Simulation summary

- regular Si-O bond near the interface of HfO2/SiO2 on Si0.75Ge0.25(001) strained to Si, 0.5 Å into the amorphous SiO2 from interface 1, the upper (001) face of Si0.75Ge0.25 against SiO2, total charge 0, reaction: Si-O + NH3 → Si-NH2 + H-O: RPBE (remark: one path at one site in one model; not checked against measurements) ΔE‡ (forward) 3.35 eV
- oxygen vacancy near the a-HfO₂/a-InGaZn₄O₇ interface, 1.0 Å into the amorphous HfO2 from interface 1, total charge +2, reaction: H in the O vacancy + H on a nearby anion → the vacancy + H2: r²SCAN (remark: one path at one site in one model; not checked against measurements) ΔE‡ (forward) 0.31 eV, activation energy for the reverse reaction, Ea,r 0.13 eV, energy difference between final and initial states, E_f − Ei 0.19 eV
- O vacancy near the interface of amorphous Al₂O₃ on cubic bixbyite In₂O₃(001), 5.1 Å into the amorphous Al2O3 from interface 2, total charge +1, reaction: H in the O vacancy → the vacancy + H on a nearby anion: r²SCAN (remark: one path at one site in one model; an end point may not be fully relaxed; not checked against measurements) ΔE‡ (forward) 2.63 eV
- O vacancy near an interface of the HfO₂/SiO₂/Si(001) stack, 2.1 Å into the amorphous SiO2 from interface 3, the second interface of SiO2 with HfO2, total charge 0, reaction: Si-Si + H2 → Si-H + H-Si: r2SCAN+rVV10 (remark: one path at one site in one model; not checked against measurements) ΔE‡ (forward) 1.55 eV, activation energy for the reverse reaction, Ea,r 3.35 eV, energy difference between final and initial states, E_f − Ei -1.80 eV
- a Si dangling bond (backed by two Si and one O) near the interface of SiO2 on Si0.75Ge0.25(001) strained to Si, 0.7 Å into the Si0.75Ge0.25 from interface 2, total charge 0, reaction: Si-H + HF → Si-F + H2: HSE (remark: one path at one site in one model; an end point may not be fully relaxed; not checked against measurements) ΔE‡ (forward) 1.34 eV
- near-interface regular In–O bond, a-Al₂O₃ on a-InGaZnO₄, 3.3 Å into the amorphous InGaZnO4 from interface 2, total charge 0, reaction: In-O + NH3 → In-NH2 + H-O: r2SCAN+rVV10 (remark: one path at one site in one model; not checked against measurements) ΔE‡ (forward) 0.97 eV, activation energy for the reverse reaction, Ea,r 0.49 eV, energy difference between final and initial states, E_f − Ei 0.48 eV
- regular Si-O bond near the interface of SiO2 on the polar faces of GaN, 1.3 Å into the amorphous SiO2 from interface 1, the Ga face, (0001), of GaN against SiO2, total charge 0, reaction: Si-O + H2O → Si-OH + H-O: r2SCAN+rVV10 (remark: one path at one site in one model; an end point may not be fully relaxed; more than one step, with one saddle converged; not checked against measurements) ΔE‡ (forward) 2.27 eV
- O vacancy near the interface of SiO₂ on the polar faces of 4H-SiC, 3.5 Å into the amorphous SiO2 from interface 1, the Si face, (0001), of 4H-SiC against SiO2, total charge 0, reaction: Si-Si + H2 → Si-H + H-Si: r2SCAN+rVV10 (remark: one path at one site in one model; not checked against measurements) ΔE‡ (forward) 1.69 eV, activation energy for the reverse reaction, Ea,r 2.95 eV, energy difference between final and initial states, E_f − Ei -1.25 eV
- N_2O≡Si dangling bond near the Si(001)/Si₂N₂O interface, 3.5 Å into the amorphous Si2N2O from interface 1, total charge 0, reaction: Si-H + HF → Si-F + H2: r2SCAN+rVV10 (remark: one path at one site in one model; not checked against measurements) ΔE‡ (forward) 1.42 eV
- non-defect O atom near the interface of a-InGaZnO₄ with an a-HfO₂ overlayer, 4.0 Å into the amorphous InGaZnO4 from interface 1, total charge +1, reaction: O-H → H on another O, sought towards the channel's middle: r²SCAN (remark: one path at one site in one model; may include a change elsewhere in the stack; the start is hardly a minimum; the reactants have a lower arrangement; the start differs between HSE06 and r2SCAN; not checked against measurements) ΔE‡ (forward) 0.00 eV, energy difference between final and initial states, E_f − Ei -0.70 eV
- N vacancy near the interface of Si₃N₄ on the polar faces of GaN, 3.3 Å into the GaN from interface 2, the N face, (000-1), of GaN against Si3N4, total charge +2, reaction: H in the N vacancy → the vacancy + H on a nearby anion: HISS (remark: one path at one site in one model; a higher saddle may be missing; not checked against measurements) ΔE‡ (forward) 1.81 eV, activation energy for the reverse reaction, Ea,r 2.31 eV
- oxygen vacancy near the a-HfO₂/a-InGa₃Zn₂O₈ interface, 0.1 Å into the amorphous HfO2 from interface 2, total charge +1, reaction: H in the O vacancy → the vacancy + H on a nearby anion: HSE (remark: one path at one site in one model; not checked against measurements) ΔE‡ (forward) 1.41 eV
- O vacancy close to the Si(001)/Al₂O₃ interface, 1.4 Å into the amorphous Al2O3 from interface 1, the upper (001) face of Si against Al2O3, total charge +1, reaction: H in the O vacancy → the vacancy + H on a nearby anion: HSE (remark: one path at one site in one model; not checked against measurements) ΔE‡ (forward) 2.45 eV, activation energy for the reverse reaction, Ea,r 0.08 eV, energy difference between final and initial states, E_f − Ei 2.37 eV
- Ga DB (As_2O back-bonded) near Al₂O₃/In₀.₅Ga₀.₅As(001) with cation termination, 0.5 Å into the In0.5Ga0.5As from interface 1, the upper cation-terminated (001) face of In0.5Ga0.5As against Al2O3, total charge 0, reaction: Ga-H → bare Ga + H in a nearby bond: HISS (remark: one path at one site in one model; the bonds that change differ from those named; not checked against measurements) ΔE‡ (forward) 1.97 eV
- (001) silicon with a SiO₂ overlayer, Si dangling bond (backed by three Si, a model of the Pb1 centre) near the interface, 0.6 Å into the Si from interface 2, total charge 0, reaction: Si• + H2 → Si-H + H: LC-ωPBE (remark: one path at one site in one model; the same calculation in HSE06 missed its lab check) ΔE‡ (forward) 0.99 eV
- an N dangling bond (backed by three Ga) near the interface of Si3N4 on the polar faces of Al0.25Ga0.75N, 0.9 Å into the Al0.25Ga0.75N from interface 2, the N face, (000-1), of Al0.25Ga0.75N against Si3N4, total charge 0, reaction: N-H + H′2 → N-H′ + HH′: r²SCAN (remark: one path at one site in one model; an end point may not be fully relaxed; more than one step, with one saddle converged; not checked against measurements) ΔE‡ (forward) 0.86 eV